Relaxed structures from a DFT study of these cases:
- a 2-atom Fe cluster on Si(111), with one CH3 on each top Si atom
- a single Fe adatom on Si(111), with one CH3 on each top Si atom
- a 3-atom Fe cluster on Si(111), with one CH3 on each top Si atom
- a 4-atom Fe cluster on Si(111), with one CH3 on each top Si atom
- a 5-atom Fe cluster on Si(111), with one CH3 on each top Si atom
- a 6-atom Fe cluster on Si(111), with one CH3 on each top Si atom

They can include metastable forms and reference structures, such as a clean host or a free molecule. Learned potentials proposed many of the starting structures, and made any amorphous part.

A slab (C9Fe3H36Si54, net moment 2 μB), relaxed in r2SCAN+rVV10 with the first 27 atoms held:
102
Lattice="11.531 0 0 -5.7655 9.9861 0 0 0 29.4" pbc="T T F"
H 1.919 1.111 2
H 5.762 1.111 2
H 9.606 1.111 2
H -0.003 4.44 2
H 3.841 4.44 2
H 7.684 4.44 2
H -1.925 7.769 2
H 1.919 7.769 2
H 5.762 7.769 2
Si 1.919 1.111 3.496
Si 5.762 1.111 3.496
Si 9.606 1.111 3.496
Si -0.003 4.44 3.496
Si 3.841 4.44 3.496
Si 7.684 4.44 3.496
Si -1.925 7.769 3.496
Si 1.919 7.769 3.496
Si 5.762 7.769 3.496
Si 3.841 0.002 4.28
Si 7.684 0.002 4.28
Si 11.528 0.002 4.28
Si 1.919 3.33 4.28
Si 5.762 3.33 4.28
Si 9.606 3.33 4.28
Si -0.003 6.659 4.28
Si 3.841 6.659 4.28
Si 7.684 6.659 4.28
Si 0.024 0.018 6.618
Si 3.888 0.024 6.62
Si 1.923 3.326 6.635
Si 5.766 3.278 6.621
Si 9.604 3.332 6.632
Si -3.822 6.647 6.614
Si 3.843 6.626 6.616
Si -0.001 6.661 6.633
Si 1.931 9.982 6.631
Si -0.007 2.245 7.423
Si 3.831 2.225 7.424
Si 7.698 2.209 7.42
Si 1.899 5.536 7.423
Si 5.78 5.475 7.37
Si -1.921 5.551 7.417
Si -3.774 8.905 7.373
Si 0.016 8.873 7.42
Si 3.844 8.873 7.402
Fe 5.874 7.704 8.072
Fe 11.454 0.1 9.046
Fe 3.72 6.657 9.041
Si 5.752 5.532 9.744
Si -3.837 8.903 9.746
Si 3.813 2.235 9.763
Si 7.663 2.227 9.764
Si -0.02 2.327 9.782
Si 1.834 5.523 9.781
Si -1.973 5.575 9.759
Si -0.026 8.89 9.764
Si 3.767 8.924 9.77
Si 1.89 1.14 10.55
Si 3.799 4.448 10.546
Si 7.659 4.443 10.549
Si -1.948 7.783 10.548
Si 5.733 7.782 10.513
Si 5.737 1.123 10.553
Si 9.601 1.183 10.563
Si -0.075 4.497 10.612
Si 1.877 7.782 10.566
C 5.715 7.789 12.421
C 1.865 1.108 12.457
C 5.747 1.123 12.459
C 9.626 1.105 12.466
C -0.051 4.462 12.51
C 3.808 4.485 12.453
C 7.652 4.451 12.452
C 1.923 7.745 12.47
C -1.95 7.789 12.452
H 9.066 0.242 12.833
H 1.296 0.255 12.828
H 2.883 1.026 12.842
H 6.76 0.983 12.841
H 10.645 1.038 12.847
H 3.233 3.642 12.842
H 7.026 3.648 12.845
H 8.661 4.312 12.843
H 3.358 5.402 12.834
H 7.268 5.398 12.835
H 5.139 6.94 12.792
H -2.562 6.976 12.847
H -0.936 7.67 12.838
H 2.948 7.676 12.836
H 6.731 7.709 12.811
H -2.348 8.729 12.837
H 5.268 8.706 12.808
H 5.125 0.318 12.854
H 1.423 2.018 12.868
H 9.168 2.004 12.884
H 5.365 2.067 12.851
H -0.656 3.633 12.884
H 0.967 4.333 12.882
H 4.821 4.413 12.85
H -0.452 5.389 12.923
H 1.362 6.898 12.869
H 1.484 8.66 12.87

A slab (C9Fe3H36Si54, net moment 3 μB), relaxed in PBEsol with the first 27 atoms held:
102
Lattice="11.531 0 0 -5.7655 9.9861 0 0 0 29.4" pbc="T T F"
H 1.919 1.111 2
H 5.762 1.111 2
H 9.606 1.111 2
H -0.003 4.44 2
H 3.841 4.44 2
H 7.684 4.44 2
H -1.925 7.769 2
H 1.919 7.769 2
H 5.762 7.769 2
Si 1.919 1.111 3.496
Si 5.762 1.111 3.496
Si 9.606 1.111 3.496
Si -0.003 4.44 3.496
Si 3.841 4.44 3.496
Si 7.684 4.44 3.496
Si -1.925 7.769 3.496
Si 1.919 7.769 3.496
Si 5.762 7.769 3.496
Si 3.841 0.002 4.28
Si 7.684 0.002 4.28
Si 11.528 0.002 4.28
Si 1.919 3.33 4.28
Si 5.762 3.33 4.28
Si 9.606 3.33 4.28
Si -0.003 6.659 4.28
Si 3.841 6.659 4.28
Si 7.684 6.659 4.28
Si 7.672 -0.001 6.634
Si 1.946 3.17 6.587
Si -1.895 3.347 6.621
Si 5.756 3.321 6.633
Si 7.589 6.615 6.622
Si -0.127 6.763 6.588
Si -2.052 9.915 6.577
Si 5.677 9.925 6.622
Si 3.657 6.552 6.693
Si 1.664 5.402 7.154
Si 3.932 2.095 7.365
Si -0.009 2.172 7.407
Si 7.724 2.243 7.431
Si -1.969 5.567 7.407
Si -3.939 8.825 7.424
Si -0.068 9.021 7.366
Si 5.715 5.537 7.553
Si 3.807 8.841 7.553
Fe 3.595 4.373 7.915
Fe 1.739 7.588 7.918
Fe 4.104 6.81 9.044
Si 2.106 5.652 9.415
Si 3.979 2.302 9.662
Si 0.175 2.36 9.734
Si -1.709 5.634 9.734
Si 0.136 8.959 9.663
Si 7.841 2.312 9.773
Si 6.132 5.622 9.811
Si -3.721 8.95 9.754
Si 4.092 9.155 9.814
Si 4.136 4.611 10.307
Si 2.211 7.928 10.306
Si 2.073 1.209 10.5
Si 5.914 1.201 10.493
Si 0.278 4.597 10.472
Si -1.764 7.851 10.499
Si 9.804 1.337 10.638
Si 7.986 4.498 10.637
Si 5.904 7.849 10.568
C 3.826 4.554 12.187
C 1.972 7.672 12.182
C 2.059 1.187 12.406
C 5.855 1.168 12.396
C 0.193 4.536 12.376
H 0.914 7.521 12.442
C -1.806 7.835 12.405
C 9.759 1.267 12.537
H 2.765 4.458 12.459
C 7.893 4.486 12.534
C 5.797 7.799 12.47
H 4.37 3.689 12.603
H 4.231 5.47 12.646
H 2.557 6.82 12.558
H -0.854 4.388 12.687
H 2.32 8.587 12.691
H 2.708 0.386 12.794
H 6.522 0.383 12.789
H 1.04 1.008 12.782
H 4.837 0.969 12.763
H 2.415 2.145 12.816
H 6.183 2.136 12.808
H 0.787 3.701 12.778
H 0.556 5.469 12.832
H -1.182 7.023 12.812
H -2.838 7.682 12.761
H 4.75 7.713 12.803
H -1.438 8.787 12.82
H 10.4 0.449 12.902
H 8.735 1.085 12.897
H 6.853 4.319 12.858
H 8.233 5.449 12.946
H 6.362 6.949 12.884
H 6.216 8.726 12.893
H 10.123 2.208 12.978
H 8.515 3.685 12.962

A slab (C9Fe3H36Si54, net moment 3 μB), relaxed in rev-vdW-DF2 with the first 27 atoms held:
102
Lattice="11.531 0 0 -5.7655 9.9861 0 0 0 29.4" pbc="T T F"
H 1.919 1.111 2
H 5.762 1.111 2
H 9.606 1.111 2
H -0.003 4.44 2
H 3.841 4.44 2
H 7.684 4.44 2
H -1.925 7.769 2
H 1.919 7.769 2
H 5.762 7.769 2
Si 1.919 1.111 3.496
Si 5.762 1.111 3.496
Si 9.606 1.111 3.496
Si -0.003 4.44 3.496
Si 3.841 4.44 3.496
Si 7.684 4.44 3.496
Si -1.925 7.769 3.496
Si 1.919 7.769 3.496
Si 5.762 7.769 3.496
Si 3.841 0.002 4.28
Si 7.684 0.002 4.28
Si 11.528 0.002 4.28
Si 1.919 3.33 4.28
Si 5.762 3.33 4.28
Si 9.606 3.33 4.28
Si -0.003 6.659 4.28
Si 3.841 6.659 4.28
Si 7.684 6.659 4.28
Si 7.671 0.011 6.643
Si 1.949 3.183 6.595
Si 5.766 3.314 6.642
Si -1.889 3.35 6.634
Si 7.6 6.625 6.636
Si -0.116 6.759 6.596
Si -2.035 9.924 6.593
Si 5.69 9.932 6.636
Si 3.676 6.563 6.708
Si 1.67 5.407 7.212
Si 3.933 2.103 7.403
Si -0.001 2.179 7.433
Si -1.96 5.571 7.432
Si -3.925 8.834 7.449
Si -0.06 9.017 7.404
Si 7.733 2.248 7.458
Si 5.732 5.533 7.571
Si 3.812 8.858 7.571
Fe 3.609 4.385 7.933
Fe 1.755 7.597 7.934
Fe 4.087 6.801 9.143
Si 2.087 5.643 9.484
Si 3.978 2.295 9.716
Si 0.128 8.961 9.717
Si 7.835 2.31 9.812
Si 0.168 2.354 9.774
Si -1.721 5.633 9.773
Si 6.107 5.617 9.848
Si -3.732 8.947 9.792
Si 4.071 9.14 9.85
Si 4.119 4.598 10.389
Si 2.19 7.923 10.389
Si 2.066 1.204 10.549
Si 0.258 4.589 10.53
Si -1.775 7.85 10.548
Si 5.912 1.199 10.555
Si 5.897 7.849 10.626
Si 9.795 1.324 10.677
Si 7.967 4.5 10.676
C 3.847 4.54 12.285
C 1.982 7.706 12.285
C 0.172 4.534 12.443
C 2.05 1.183 12.465
C 5.867 1.171 12.468
C -1.818 7.83 12.464
C 5.805 7.805 12.539
C 9.753 1.25 12.586
H 2.792 4.457 12.571
C 7.868 4.493 12.583
H 0.926 7.595 12.565
H 4.384 3.671 12.696
H 4.264 5.449 12.744
H 2.539 6.839 12.663
H 1.031 1.016 12.842
H 4.853 0.977 12.843
H 0.756 3.695 12.847
H -0.873 4.4 12.759
H -2.85 7.696 12.821
H 2.37 8.609 12.781
H 2.688 0.377 12.854
H 6.529 0.383 12.859
H 10.384 0.427 12.95
H 8.729 1.076 12.946
H 2.416 2.134 12.876
H 6.202 2.134 12.88
H 6.826 4.345 12.903
H 0.546 5.462 12.896
H -1.211 7.008 12.87
H 4.761 7.752 12.882
H -1.434 8.772 12.882
H 10.123 2.184 13.032
H 8.473 3.684 13.017
H 8.222 5.447 12.997
H 6.344 6.94 12.95
H 6.255 8.716 12.96

A slab (C9Fe3H36Si54, net moment 2.5 μB), relaxed in PBEsol with the first 27 atoms held:
102
Lattice="11.531 0 0 -5.7655 9.9861 0 0 0 29.4" pbc="T T F"
H 1.919 1.111 2
H 5.762 1.111 2
H 9.606 1.111 2
H -0.003 4.44 2
H 3.841 4.44 2
H 7.684 4.44 2
H -1.925 7.769 2
H 1.919 7.769 2
H 5.762 7.769 2
Si 1.919 1.111 3.496
Si 5.762 1.111 3.496
Si 9.606 1.111 3.496
Si -0.003 4.44 3.496
Si 3.841 4.44 3.496
Si 7.684 4.44 3.496
Si -1.925 7.769 3.496
Si 1.919 7.769 3.496
Si 5.762 7.769 3.496
Si 3.841 0.002 4.28
Si 7.684 0.002 4.28
Si 11.528 0.002 4.28
Si 1.919 3.33 4.28
Si 5.762 3.33 4.28
Si 9.606 3.33 4.28
Si -0.003 6.659 4.28
Si 3.841 6.659 4.28
Si 7.684 6.659 4.28
Si 0.063 0.041 6.613
Si 7.689 0.002 6.609
Si -1.912 3.332 6.625
Si 5.792 3.291 6.624
Si 3.893 6.591 6.635
Si -3.821 6.666 6.623
Si 0.012 6.658 6.623
Si -1.895 9.969 6.624
Si 1.907 3.313 6.659
Si 3.902 8.873 7.229
Si 3.853 2.204 7.39
Si 7.726 2.212 7.433
Si -1.908 5.549 7.415
Si 5.82 5.503 7.391
Si 1.928 5.552 7.421
Si -3.819 8.881 7.407
Si 0.025 8.858 7.424
Si -0.038 2.218 7.51
Fe 3.689 6.92 9.15
Si 3.407 9.209 9.407
Si 3.714 2.273 9.726
Si 5.793 5.499 9.724
Si -3.926 8.891 9.741
Si 7.725 2.161 9.783
Si 1.818 5.541 9.756
Si -1.96 5.593 9.762
Si -0.027 8.928 9.767
Si -0.21 2.153 9.898
Si 5.623 7.748 10.384
Si 1.819 1.123 10.55
Si 5.635 1.216 10.541
Si 3.816 4.499 10.513
Fe 7.604 0.085 10.646
Si -0.089 4.432 10.577
Si 7.709 4.377 10.558
Si -1.964 7.818 10.555
Si 1.974 7.739 10.692
Si 9.648 0.942 11.229
Fe 3.921 8.652 11.457
H 7.121 0.29 12.394
C 6.102 0.855 12.356
C 1.974 1.123 12.448
C 3.974 4.382 12.405
C 5.66 7.883 12.383
C 0.043 4.639 12.46
C 7.62 4.567 12.451
C -1.984 7.796 12.458
H 6.718 8.178 12.495
H 4.759 3.646 12.644
C 2.28 7.462 12.583
H 7.061 5.484 12.695
H 0.175 5.705 12.701
H 2.995 0.846 12.754
H 1.766 2.127 12.849
H -2.731 7.08 12.837
H 5.399 0.187 12.875
H 1.264 0.419 12.909
H 7.103 3.717 12.922
H 3.038 4.044 12.876
H 0.912 4.091 12.858
H 8.622 4.654 12.897
H 4.265 5.344 12.851
H 2.455 6.419 12.882
H -1.001 7.496 12.854
H -2.229 8.791 12.859
H 5.128 8.757 12.892
C 9.825 1.736 12.959
H 6.29 1.752 12.966
H 9.343 2.724 12.997
H -0.851 4.272 12.982
H 5.48 6.968 12.969
H 1.387 7.852 13.099
H 3.114 8.079 13.057
H -0.65 1.843 13.248
H 9.322 1.082 13.689

A slab (C9Fe3H36Si54, net moment 2.5 μB), relaxed in rev-vdW-DF2 with the first 27 atoms held:
102
Lattice="11.531 0 0 -5.7655 9.9861 0 0 0 29.4" pbc="T T F"
H 1.919 1.111 2
H 5.762 1.111 2
H 9.606 1.111 2
H -0.003 4.44 2
H 3.841 4.44 2
H 7.684 4.44 2
H -1.925 7.769 2
H 1.919 7.769 2
H 5.762 7.769 2
Si 1.919 1.111 3.496
Si 5.762 1.111 3.496
Si 9.606 1.111 3.496
Si -0.003 4.44 3.496
Si 3.841 4.44 3.496
Si 7.684 4.44 3.496
Si -1.925 7.769 3.496
Si 1.919 7.769 3.496
Si 5.762 7.769 3.496
Si 3.841 0.002 4.28
Si 7.684 0.002 4.28
Si 11.528 0.002 4.28
Si 1.919 3.33 4.28
Si 5.762 3.33 4.28
Si 9.606 3.33 4.28
Si -0.003 6.659 4.28
Si 3.841 6.659 4.28
Si 7.684 6.659 4.28
Si 0.059 0.037 6.624
Si 7.682 0.005 6.617
Si -1.919 3.33 6.638
Si 5.784 3.297 6.634
Si 3.882 6.594 6.645
Si -3.826 6.664 6.636
Si 0.008 6.66 6.636
Si -1.898 9.969 6.637
Si 1.9 3.309 6.67
Si 3.895 8.878 7.249
Si 3.849 2.205 7.411
Si -1.911 5.548 7.437
Si 1.922 5.548 7.441
Si 5.812 5.508 7.42
Si -3.822 8.879 7.43
Si -0.046 2.213 7.533
Si 7.714 2.214 7.455
Si 0.024 8.86 7.451
Fe 3.712 6.926 9.214
Si 3.427 9.205 9.444
Si 7.713 2.165 9.817
Si 3.725 2.265 9.757
Si 1.838 5.538 9.791
Si 5.809 5.49 9.767
Si -1.947 5.588 9.795
Si -3.908 8.89 9.776
Si -0.012 8.919 9.808
Si -0.191 2.16 9.94
Si 5.658 7.739 10.446
Si 1.832 1.121 10.592
Si 5.633 1.206 10.594
Si -0.071 4.437 10.619
Si 7.726 4.373 10.602
Si 3.832 4.482 10.563
Si -1.95 7.812 10.596
Fe 7.63 0.083 10.68
Si 1.987 7.732 10.76
Si 9.665 0.965 11.278
Fe 3.956 8.664 11.506
H 7.023 0.357 12.523
C 6.013 0.891 12.45
C 1.978 1.129 12.501
C 3.981 4.362 12.465
C 7.638 4.543 12.507
C 0.034 4.639 12.514
C -1.972 7.795 12.51
C 5.709 7.856 12.469
H 6.771 8.114 12.587
H 4.808 3.68 12.712
C 2.227 7.452 12.671
H 3.007 0.902 12.818
H 7.045 5.429 12.772
H 0.097 5.705 12.77
H 5.294 0.221 12.941
H 1.719 2.12 12.9
H 3.066 3.959 12.922
H 0.926 4.141 12.919
H 8.637 4.666 12.946
H 4.199 5.335 12.923
H -2.677 7.044 12.894
H -0.976 7.555 12.909
H -2.27 8.776 12.908
H 1.3 0.394 12.959
H 6.141 1.803 13.049
H 7.166 3.666 12.971
H -0.842 4.216 13.02
H 2.356 6.404 12.968
H 5.506 6.927 13.018
H 5.196 8.708 13.008
C 9.825 1.692 13.053
H 3.081 8.024 13.142
H 9.323 2.662 13.15
H 1.341 7.872 13.173
H -0.654 1.805 13.351
H 9.339 0.991 13.749

A slab (C9Fe4H36Si54, net moment 14 μB), relaxed in r2SCAN+rVV10 with the first 27 atoms held:
103
Lattice="11.531 0 0 -5.7655 9.9861 0 0 0 29.4" pbc="T T F"
H 1.919 1.111 2
H 5.762 1.111 2
H 9.606 1.111 2
H -0.003 4.44 2
H 3.841 4.44 2
H 7.684 4.44 2
H -1.925 7.769 2
H 1.919 7.769 2
H 5.762 7.769 2
Si 1.919 1.111 3.496
Si 5.762 1.111 3.496
Si 9.606 1.111 3.496
Si -0.003 4.44 3.496
Si 3.841 4.44 3.496
Si 7.684 4.44 3.496
Si -1.925 7.769 3.496
Si 1.919 7.769 3.496
Si 5.762 7.769 3.496
Si 3.841 0.002 4.28
Si 7.684 0.002 4.28
Si 11.528 0.002 4.28
Si 1.919 3.33 4.28
Si 5.762 3.33 4.28
Si 9.606 3.33 4.28
Si -0.003 6.659 4.28
Si 3.841 6.659 4.28
Si 7.684 6.659 4.28
Si 3.837 0.002 6.634
Si 7.682 0.003 6.635
Si 11.524 0.004 6.635
Si 1.914 3.333 6.634
Si 5.76 3.333 6.634
Si 9.603 3.334 6.633
Si -0.007 6.66 6.634
Si 3.838 6.661 6.635
Si 7.682 6.659 6.634
Si -0.011 2.225 7.427
Si 3.835 2.224 7.423
Si 7.68 2.225 7.427
Si -1.93 5.553 7.433
Si 1.913 5.553 7.43
Si 5.757 5.553 7.43
Si -3.853 8.879 7.426
Si -0.009 8.88 7.427
Si 3.835 8.882 7.432
Si -0.014 2.23 9.78
Si 3.834 2.227 9.776
Si 7.684 2.231 9.78
Si -1.93 5.556 9.79
Si 1.909 5.56 9.786
Si 5.761 5.559 9.785
Si -3.854 8.879 9.78
Si -0.009 8.881 9.78
Si 3.835 8.886 9.787
Si 1.906 1.117 10.559
Si 5.757 1.119 10.56
Si 9.598 1.118 10.587
Si -0.011 4.446 10.59
Si 3.832 4.449 10.567
Si 7.676 4.447 10.589
Si -1.934 7.777 10.584
Si 1.91 7.779 10.588
Si 5.753 7.778 10.588
C 1.892 1.114 12.465
C 5.755 1.115 12.468
C 9.593 1.116 12.492
C -0.012 4.447 12.495
C 3.832 4.431 12.483
C 7.673 4.44 12.494
C -1.942 7.786 12.492
C 1.902 7.777 12.494
C 5.75 7.768 12.494
H 4.736 0.997 12.85
H 4.457 3.604 12.837
H 2.511 0.304 12.86
H 6.356 0.293 12.86
H 10.204 0.301 12.883
H 0.879 0.985 12.851
H 8.581 0.994 12.883
H 2.284 2.058 12.854
H 6.159 2.052 12.858
H 9.993 2.053 12.886
H 0.604 3.638 12.893
H 8.297 3.633 12.883
H -1.022 4.319 12.886
H 2.816 4.292 12.863
H 6.665 4.3 12.891
H 0.381 5.388 12.884
H 4.231 5.363 12.886
H 8.058 5.382 12.888
H 6.357 6.948 12.881
H -1.331 6.975 12.891
H 2.509 6.958 12.885
H 4.736 7.648 12.882
H -2.955 7.671 12.881
H 0.889 7.661 12.884
H -1.541 8.728 12.877
H 2.307 8.71 12.888
H 6.153 8.7 12.896
Fe 3.825 3.269 15.289
Fe 2.59 1.369 15.477
Fe 5.046 1.359 15.466
Fe -1.955 9.463 15.699

A slab (C9Fe4H36Si54, net moment 14 μB), relaxed in r2SCAN+rVV10 with the first 27 atoms held:
103
Lattice="11.531 0 0 -5.7655 9.9861 0 0 0 29.4" pbc="T T F"
H 1.919 1.111 2
H 5.762 1.111 2
H 9.606 1.111 2
H -0.003 4.44 2
H 3.841 4.44 2
H 7.684 4.44 2
H -1.925 7.769 2
H 1.919 7.769 2
H 5.762 7.769 2
Si 1.919 1.111 3.496
Si 5.762 1.111 3.496
Si 9.606 1.111 3.496
Si -0.003 4.44 3.496
Si 3.841 4.44 3.496
Si 7.684 4.44 3.496
Si -1.925 7.769 3.496
Si 1.919 7.769 3.496
Si 5.762 7.769 3.496
Si 3.841 0.002 4.28
Si 7.684 0.002 4.28
Si 11.528 0.002 4.28
Si 1.919 3.33 4.28
Si 5.762 3.33 4.28
Si 9.606 3.33 4.28
Si -0.003 6.659 4.28
Si 3.841 6.659 4.28
Si 7.684 6.659 4.28
Si 3.837 0.003 6.635
Si 7.68 0.002 6.635
Si 11.525 0.002 6.634
Si 1.917 3.332 6.634
Si 5.757 3.333 6.635
Si 9.602 3.332 6.634
Si -0.006 6.662 6.635
Si 3.839 6.66 6.633
Si 7.68 6.662 6.635
Si -0.008 2.224 7.423
Si 3.835 2.223 7.432
Si 7.677 2.224 7.425
Si -1.932 5.554 7.425
Si 1.915 5.553 7.426
Si 5.757 5.552 7.432
Si -3.853 8.882 7.431
Si -0.01 8.882 7.432
Si 3.835 8.879 7.426
Si -0.006 2.226 9.776
Si 3.836 2.227 9.787
Si 7.674 2.226 9.779
Si -1.931 5.561 9.778
Si 1.92 5.559 9.78
Si 5.753 5.558 9.788
Si -3.852 8.883 9.787
Si -0.009 8.884 9.787
Si 3.834 8.878 9.78
Si 1.91 1.118 10.582
Si 5.753 1.117 10.588
Si 9.597 1.116 10.559
Si -0.009 4.449 10.558
Si 3.831 4.446 10.589
Si 7.677 4.447 10.571
Si -1.933 7.776 10.588
Si 1.909 7.776 10.586
Si 5.754 7.778 10.588
C 1.893 1.121 12.49
C 5.752 1.115 12.493
C 9.589 1.108 12.466
C 3.829 4.441 12.495
C 7.686 4.434 12.485
C -0.008 4.452 12.464
C -1.943 7.769 12.494
C 1.904 7.771 12.491
C 5.747 7.775 12.493
H 8.297 3.599 12.842
H 2.498 0.305 12.89
H 6.361 0.298 12.885
H 10.192 0.287 12.857
H 0.874 1.001 12.868
H 4.739 0.994 12.882
H 8.573 1.004 12.851
H 6.153 2.049 12.89
H 10.007 2.045 12.851
H 2.288 2.06 12.882
H 0.61 3.641 12.855
H 4.448 3.629 12.881
H -1.023 4.319 12.851
H 2.82 4.31 12.891
H 6.676 4.314 12.883
H 0.381 5.394 12.855
H 4.223 5.38 12.888
H 8.106 5.363 12.877
H -1.342 6.949 12.89
H 2.515 6.956 12.882
H 6.374 6.971 12.883
H 0.891 7.648 12.88
H 4.738 7.631 12.882
H -2.958 7.657 12.88
H -1.537 8.702 12.889
H 2.302 8.708 12.887
H 6.126 8.718 12.891
Fe 8.757 3.818 15.385
Fe 9.797 1.798 15.459
Fe -0.509 3.929 15.474
Fe 0.519 1.915 15.607

A slab (C9Fe4H36Si54, net moment 14 μB), relaxed in r2SCAN+rVV10 with the first 27 atoms held:
103
Lattice="11.531 0 0 -5.7655 9.9861 0 0 0 29.4" pbc="T T F"
H 1.919 1.111 2
H 5.762 1.111 2
H 9.606 1.111 2
H -0.003 4.44 2
H 3.841 4.44 2
H 7.684 4.44 2
H -1.925 7.769 2
H 1.919 7.769 2
H 5.762 7.769 2
Si 1.919 1.111 3.496
Si 5.762 1.111 3.496
Si 9.606 1.111 3.496
Si -0.003 4.44 3.496
Si 3.841 4.44 3.496
Si 7.684 4.44 3.496
Si -1.925 7.769 3.496
Si 1.919 7.769 3.496
Si 5.762 7.769 3.496
Si 3.841 0.002 4.28
Si 7.684 0.002 4.28
Si 11.528 0.002 4.28
Si 1.919 3.33 4.28
Si 5.762 3.33 4.28
Si 9.606 3.33 4.28
Si -0.003 6.659 4.28
Si 3.841 6.659 4.28
Si 7.684 6.659 4.28
Si -0.001 0.002 6.627
Si 3.838 0.001 6.627
Si 7.683 0.003 6.629
Si 1.92 3.328 6.628
Si 5.763 3.33 6.629
Si 9.606 3.33 6.629
Si -3.847 6.661 6.627
Si -0.004 6.658 6.628
Si 3.843 6.659 6.628
Si -0.003 2.22 7.412
Si 3.842 2.219 7.412
Si 7.684 2.221 7.415
Si -1.927 5.55 7.411
Si 1.919 5.548 7.407
Si 5.765 5.55 7.412
Si -3.848 8.879 7.418
Si -0.005 8.878 7.409
Si 3.841 8.88 7.409
Si 0 2.218 9.761
Si 3.84 2.216 9.761
Si 7.685 2.222 9.766
Si 1.92 5.538 9.755
Si -1.929 5.551 9.76
Si 5.767 5.551 9.76
Si -3.847 8.881 9.769
Si -0.015 8.884 9.759
Si 3.853 8.886 9.759
Si -0.008 4.439 10.542
Si 3.848 4.436 10.541
Si 1.92 7.771 10.502
Si 1.919 1.113 10.564
Si 5.764 1.113 10.559
Si 9.607 1.116 10.558
Si 7.684 4.44 10.559
Si -1.928 7.766 10.561
Si 5.764 7.766 10.56
C -0.01 4.443 12.447
C 3.858 4.425 12.443
C 1.909 7.773 12.433
C 1.918 1.126 12.469
C 5.766 1.097 12.465
C 9.613 1.118 12.464
C 7.681 4.44 12.464
C -1.944 7.764 12.465
C 5.749 7.773 12.464
H -0.604 3.619 12.847
H 3.237 3.623 12.845
H 1.002 4.342 12.847
H 4.869 4.293 12.831
H -0.433 5.375 12.832
H 3.47 5.367 12.844
H 1.256 6.949 12.767
H -2.572 6.957 12.846
H 2.935 7.619 12.798
H 1.518 8.728 12.799
H 1.302 0.317 12.865
H 5.175 0.265 12.852
H 9.021 0.292 12.864
H 2.928 1.002 12.864
H 6.782 1.001 12.854
H 10.627 1.019 12.855
H 5.344 2.019 12.869
H 9.194 2.046 12.856
H 1.524 2.067 12.859
H 7.085 3.613 12.854
H 8.693 4.338 12.859
H 7.26 5.367 12.857
H 5.136 6.963 12.865
H -0.945 7.624 12.885
H 6.757 7.653 12.866
H -2.338 8.704 12.854
H 5.35 8.713 12.851
Fe 1.93 7.29 14.797
Fe 0.723 5.466 15.466
Fe 3.2 5.53 15.518
Fe 1.989 3.741 16.086

A slab (C9Fe4H36Si54, net moment 14 μB), relaxed in r2SCAN+rVV10 with the first 27 atoms held:
103
Lattice="11.531 0 0 -5.7655 9.9861 0 0 0 29.4" pbc="T T F"
H 1.919 1.111 2
H 5.762 1.111 2
H 9.606 1.111 2
H -0.003 4.44 2
H 3.841 4.44 2
H 7.684 4.44 2
H -1.925 7.769 2
H 1.919 7.769 2
H 5.762 7.769 2
Si 1.919 1.111 3.496
Si 5.762 1.111 3.496
Si 9.606 1.111 3.496
Si -0.003 4.44 3.496
Si 3.841 4.44 3.496
Si 7.684 4.44 3.496
Si -1.925 7.769 3.496
Si 1.919 7.769 3.496
Si 5.762 7.769 3.496
Si 3.841 0.002 4.28
Si 7.684 0.002 4.28
Si 11.528 0.002 4.28
Si 1.919 3.33 4.28
Si 5.762 3.33 4.28
Si 9.606 3.33 4.28
Si -0.003 6.659 4.28
Si 3.841 6.659 4.28
Si 7.684 6.659 4.28
Si 3.84 -0.001 6.628
Si 7.685 0.001 6.629
Si 11.527 0.002 6.629
Si -1.925 3.333 6.628
Si 1.917 3.33 6.629
Si 5.764 3.329 6.629
Si -3.845 6.658 6.627
Si -0.005 6.659 6.628
Si 3.842 6.66 6.629
Si -0.005 2.222 7.411
Si 3.84 2.219 7.408
Si 7.687 2.221 7.41
Si 5.765 5.549 7.409
Si -1.924 5.55 7.417
Si 1.918 5.551 7.408
Si -3.848 8.876 7.411
Si -0.003 8.877 7.412
Si 3.841 8.879 7.415
Si -0.008 2.223 9.76
Si 3.839 2.212 9.757
Si 7.688 2.222 9.759
Si -1.925 5.552 9.769
Si 1.906 5.558 9.758
Si 5.774 5.556 9.758
Si -3.847 8.873 9.761
Si -0.006 8.876 9.762
Si 3.84 8.88 9.766
Si 1.911 1.108 10.539
Si 5.768 1.111 10.54
Si 3.839 4.444 10.502
Si 9.606 1.112 10.558
Si -0.005 4.438 10.559
Si 7.687 4.437 10.56
Si -1.926 7.772 10.563
Si 1.918 7.774 10.557
Si 5.761 7.771 10.558
C 1.898 1.093 12.443
C 5.781 1.113 12.446
C 3.85 4.436 12.432
C 9.612 1.112 12.464
C 0.007 4.449 12.464
C 7.702 4.435 12.464
C -1.93 7.785 12.468
C 1.915 7.774 12.464
C 5.758 7.751 12.464
H 2.527 0.296 12.844
H 6.375 0.286 12.84
H 0.886 0.949 12.826
H 2.273 2.042 12.846
H 6.21 2.044 12.829
H 4.493 3.6 12.758
H 8.325 3.624 12.845
H 2.823 4.29 12.796
H 0.408 5.389 12.848
H 4.251 5.381 12.812
H 6.347 6.916 12.849
H 10.201 0.279 12.853
H 4.77 1.013 12.854
H 8.6 1.02 12.862
H 10.043 2.035 12.855
H 0.617 3.639 12.87
H -1.002 4.333 12.863
H 6.702 4.303 12.884
H 8.103 5.373 12.853
H 2.5 6.942 12.861
H -1.325 6.969 12.869
H -2.943 7.672 12.859
H 0.9 7.684 12.856
H 4.742 7.654 12.851
H -1.527 8.722 12.86
H 2.342 8.699 12.856
H 6.181 8.671 12.872
Fe 3.815 3.869 14.798
Fe 2.574 2.053 15.43
Fe 5.059 2.052 15.425
Fe 3.819 0.304 16.038
